Simulation summary

We ran r2SCAN meta-GGA on Ba2TeBr2 (P-3m1) and found that its formation energy is -2.36 eV per atom.

When Mg2Si5N8 (Cc) is calculated with r2SCAN meta-GGA, the formation energy is -1.27 eV per atom.

We ran r2SCAN meta-GGA on PrTiSbO6 (P312) and found that its formation energy is -2.80 eV per atom.

We ran r2SCAN meta-GGA on KZnScS3 (Cmcm) and found that its formation energy is -1.66 eV per atom.

When intermetallic Ta2Nb2Pd (I4/mmm) is calculated with r2SCAN meta-GGA, the formation energy is -0.08 eV per atom.

When yttrium osmium oxide (Y5Os2O12) (C2/m) is calculated with r2SCAN meta-GGA, the formation energy is -2.98 eV per atom.

We ran r2SCAN meta-GGA on aluminum titanium vanadium nitride (AlTi2V2N3) (P63/mmc) and found that its formation energy is -1.43 eV per atom.

We ran r2SCAN meta-GGA on intermetallic CrAu7 (Fm-3m) and found that its formation energy is -0.02 eV per atom.